DFT results

At the HSE06 on r²SCAN geometries level, an O atom (bonded to 2 In, 1 Ga and 1 Zn at 1.92 to 2.24 Å) in amorphous InGaZnO₄ generated with a cooling rate of 270 K/ps (melt-quench model no. 7, without defects) (remark: such values missed their lab check; a learned potential made the glass) shows a quadrupole coupling C_Q of ¹⁷O of 1.95 MHz.
At the r²SCAN level, an O atom (bonded to 2 In, 1 Ga and 1 Zn; to 3 In and 1 Ga without the defect; 2.82 Å from the defect) at an O vacancy holding one H (charge +1; as H on metal; the missing O was bonded to 1 In, 1 Ga and 1 Zn; nearest metals Zn at 1.7 Å, In at 2.1 Å, Ga at 2.5 Å, Ga at 3.0 Å and Zn at 3.6 Å) in amorphous InGaZnO_x (In/Ga/Zn molar ratio 2/1/1) (remark: such values missed their lab check; a learned potential made the glass; includes a lasting rearrangement of the glass) shows a quadrupole coupling C_Q of ¹⁷O of -2.16 MHz and a field-gradient asymmetry η of 0.54.